Computed values

According to DFT-r2SCAN, zinc dioxide (ZnO2) (I41/amd) has an energy relative to the Pa-3 phase of 631.8 meV/atom. According to HSE06+D3, carbon dioxide (CO2) (P42/mnm) has an energy relative to the Pa-3 phase of 6.61 meV/atom. At the MACE-MPA-0 (machine-learned potential) level, MgSe2 (P63/mmc) (remark: doubtful: it includes the strain energy of another functional's geometry) shows an energy relative to the Pa-3 phase of 492.9 meV/atom.